First-principles data

Compound; Space group; Case; Functional; Remark; Result
monoclinic AgAuCl4; C2/m; [001] axis strained uniaxially by +4.5%; HSE06+D3; -; "longest distance from Ag to its first shell of neighbours 2.696 Å; mean transverse strain -1.187 %"
trigonal Ag2NiSn; P3m1; -; DFT (PBEsol); -; energy of formation 0.13 eV/atom
Ce2TiO6; P-3m1; -; r2SCAN+rVV10; -; calculated band gap 1.25 eV
rhombohedral Nb2V3Fe; R-3m; (0001)-plane biaxial strain: -0.8%; SCAN+rVV10; -; density of states within about 0.2 eV of the Fermi level 0.859 states/eV per atom
trigonal Ti3Cr3C4; P3m1; -; PET-OMat-S (machine-learned potential); -; volume 11.0 Å³/atom
triclinic Fr3CuAg2Bi2; P-1; 33% unlike-species pairs, P-1 ordering; DFT (PBEsol); -; calculated band gap 0.85 eV
monoclinic W2S3; P21/m; +1% (001) biaxial strain, out-of-plane dimension fixed; MVS; -; density of states within about 0.2 eV of the Fermi level 0.236 states/eV per atom
monoclinic Cs2H2Te; C2/c; (010)-plane biaxial strain: -1%; MS-PBEl; -; "energy relative to the unstrained cell 0.430 meV/atom; mean in-plane stress, positive in tension -0.164 GPa"
trigonal InAl5As3P3; P3m1; -; B3LYP; -; calculated smallest direct gap 2.455 eV
monoclinic MgCu2SiSSe3; Cm; (001)-plane biaxial strain: -0.8%; DFT (r2SCAN); -; volume 20.9 Å³/atom
Cr3W3Ge2; R32; -; hybrid DFT (HSE06); -; density of states within about 0.2 eV of the Fermi level 0.461 states/eV per atom
monoclinic C5H10F6N2O4Se2; P21/c; -; rVV10; -; bulk modulus 10 GPa
hexagonal SiAs2O7; P63/m; -; AK13; -; calculated smallest direct gap 4.333 eV
monoclinic Al8C2S7O; Cm; (010)-plane biaxial strain: -0.75%; MS-PBEl; doubtful; hole mass (harmonic mean over directions) 1.285 m_e
TiCr5Ga2; P-4m2; -; PET-OMat-S (machine-learned potential); -; volume 12.7 Å³/atom
tetragonal Sr2ScNbO6; I4/m; -; vdW-DF2; doubtful; mean electron mass 0.84 m_e